Simulation summary

At the r²SCAN level, interstitial B (B_i) diffusion in tetragonal niobium trialuminide (NbAl3) (I4/mmm, no. 139) (B adjacent to 4 Al and 2 Nb at the highest saddle for diffusion parallel to the (001) plane) shows a lower vibrational energy ħω of B perpendicular to the migration path (host atoms fixed) of 55 meV and a vibrational quantum of B for the higher of two modes orthogonal to the reaction coordinate (rigid host) of 98 meV.